compound & space group & case & method & remark & result \\
\hline
Zr3PtS4Se4 & P3m1 & - & rVV10 & - & volume 23.7 Å³/atom \\
Cu-Al compound CuAl3 & Pmmn & - & EAM (force field) & - & volume 15.6 Å³/atom \\
Ba2SrZrAl2O9 & P-3m1 & - & PBEsol & - & N(E) within ~0.4 eV of E_F 0.680 states/eV per atom; Hill-averaged shear modulus G_H 80.53 GPa; modulus of elasticity (Hill average) 205.7 GPa; elastic modulus C11 265.4 GPa; elastic modulus C12 100.5 GPa; elastic modulus C13 97.30 GPa \\
sodium platinum selenide (Na2PtSe2) & Cmc2_1 & - & PBEsol & - & wavenumber of the lowest-lying optical phonon at the Brillouin zone centre (negative if imaginary) 21.10 1/cm \\
V-Co-Pd compound V6CoPd & Pm-3 & - & SevenNet-0 (machine-learned potential) & - & Hill-averaged shear modulus G_H 33.33 GPa; modulus of elasticity (Hill average) 94.60 GPa; elastic modulus C11 227.4 GPa; elastic modulus C12 177.9 GPa; elastic modulus C44 40.65 GPa; VRH Poisson's ratio 0.419 \\
scandium telluride (Sc2Te3) & P2_1/m & - & PBEsol & - & calculated direct band gap 0.369 eV \\
Ni-Ti-Al compound NiTiAl2 & P3m1 & - & optB88-vdW & - & N(E) within ~0.2 eV of E_F 0.719 states/eV per atom; mean magnitude of the group velocity on the Fermi surface 2.380 10⁵ m/s \\
Sc-Ti-In compound Sc3TiIn4 & I4/mmm & in the unit cell of LuSc3In4 & LDA & - & N(E) within ~0.2 eV of E_F 1.123 states/eV per atom; spin polarisation near the Fermi level -2.17 %; maximum atom-resolved spin moment 0.359 μB \\
HfWS2Te2 & P3m1 & - & HISS+SOC & - & calculated E_gap 0.00 eV \\
zirconium tungsten sulfide (ZrW2S6) & C2/m & - & HSE06+D3(BJ) & - & volume 18.5 Å³/atom \\
A15 Mo3Sn & Pm-3n & - & WC & - & volume 16.3 Å³/atom \\
tin silicide (SnSi3) & P-6m2 & - & optPBE-vdW & - & N(E) within ~0.2 eV of E_F 0.114 states/eV per atom \\
Hf3ZnCd2Ga6 & C2/m & - & PET-OMat-S (machine-learned potential) & - & transverse acoustic velocity v_T in polycrystalline form 2.101 km/s; elastic-constant Debye temperature T_D 266.9 K \\
SnSi3O8 & Pmmm & - & PBEsol & - & transverse acoustic velocity v_T in polycrystalline form 5.504 km/s; elastic-constant Debye temperature T_D 875.3 K \\
Ti-Nb-Al compound Ti3NbAl4 & Pm & - & r2SCAN & - & N(E) within ~0.4 eV of E_F 0.600 states/eV per atom; maximum zone-centre phonon frequency ω_max of the modelled cell 369.6 1/cm; mixing energy relative to TiAl and NbAl in the Pnma structure -6.751 meV per atom \\
Pt2NiAl3 & R3m & - & PBEsol & without LO-TO splitting & highest phonon wavenumber at q = 0 (without LO–TO splitting) 326 1/cm \\
In2Al2PAs3 & P3m1 & -2.4% isotropic strain within the (10-10) plane & PBEsol & - & wavenumber of the lowest-lying optical phonon at the Brillouin zone centre (negative if imaginary) 36.26 1/cm \\
RbCdAsBr3Cl3 & P1 & - & PBE0+SOC & - & volume 34.2 Å³/atom \\
CdSiP2 chalcopyrite & - & +1.5% strain applied along the [100] axis & r2SCAN & - & wavenumber of the lowest-lying optical phonon at the Brillouin zone centre (negative if imaginary) 69.54 1/cm \\
calcium aluminum silicide (Ca2AlSi3) & Imm2 & - & PBEsol & without LO-TO splitting & highest phonon wavenumber at q = 0 (without LO–TO splitting) 460 1/cm \\
Pd-Cu-Sn compound PdCuSn2 & Fm-3m & - & PBEsol & - & volume 18.2 Å³/atom \\
Be2AgGaSe4 & I-42m & - & HSE06 & - & volume 20.8 Å³/atom \\
Hf2SnS3Se3 & R3 & - & DD-PBE0+SOC & - & calculated direct band gap 1.351 eV \\
Sr-Ni-Au-Zn compound SrNiAuZn2 & Cmcm & - & AM05 & - & volume 19.0 Å³/atom \\
barium gold phosphide (Ba2AuP) & Fm-3m & - & PBEsol & - & ΔE_f -0.89 eV per atom \\
Fe-Ir-Cd compound FeIr2Cd3 & P4/mmm & - & PBEsol & not the ground state & net spin moment 0.49 μB per atom \\
copper arsenide (Cu4As) & I4/m & - & PBEsol & - & volume 12.3 Å³/atom \\
Zn3S2Se & Pmn21 & - & r2SCAN & - & theoretical density 4.563 g/cc; average nearest-neighbor distance 2.350 angstrom; unit-cell edge length a 3.876 angstrom; length of lattice vector b 11.64 angstrom; c lattice constant 5.471 angstrom; average distance from the Zn site to its 4 nearest neighbors 2.374 angstrom \\
Pb2CdSn2S5 & R-3m & +0.75% biaxial strain in the (0001) plane & PBEsol & without LO-TO splitting & highest phonon wavenumber at q = 0 (without LO–TO splitting) 236 1/cm \\
CsRb2At3 & P-3m1 & - & LDA (VWN) & - & calculated E_gap 2.76 eV \\
HgGa4P4Se & R3m & - & PBEsol & - & direction-averaged hole mass m_h (harmonic mean) 0.238 m_0; Hill-averaged shear modulus G_H 40.39 GPa; modulus of elasticity (Hill average) 103.2 GPa; elastic modulus C11 136.5 GPa; elastic modulus C12 44.59 GPa \\
AlInGa2As3Sb & Amm2 & (001) in-plane biaxial strain of +4.5%, no out-of-plane cell relaxation & PET-MAD-S 1.6 (machine-learned potential) & - & strain energy per atom 38.49 meV per atom; average of the two in-plane principal stresses (tension taken as positive) 4.877 GPa \\